First-principles data

- YBiO3 (space group R-3): DFT-r2SCAN r2SCAN high-frequency relative permittivity 4.25
- RaSmCdPSe2 (space group Pnma): DD-r²SCANH (remark: 4f levels left out) theoretical energy gap 1.94 eV
- Ni3RhTe2 (space group P4mm): DFT-r2SCAN modulus of elasticity in shear 18 GPa, Young's modulus E 53 GPa
- CsSc10Hf4Te24 (space group C2/m): r²SCAN+rVV10 density ρ 5.52 g/cm3, formation energy ΔEcp relative to the most competing phases 38 meV per atom, crystal binding energy relative to isolated atoms 4.59 eV/atom, electronic density of states at the Fermi level N(EF) 0.14 per eV per atom
- CuAl2O4H (space group R-3m): r²SCAN+U B0 197 GPa
- Mg3WO6 (space group R-3): DFT-r2SCAN mean atomic volume 10.8 Å³/atom
- (511) ZrAl2 surface (space group Cmmm): DFT-r2SCAN work function 4.03 eV
- Ag2HfI6 (space group Fdd2): r²SCAN+rVV10 modulus of elasticity in shear 8 GPa, Young's modulus E 22 GPa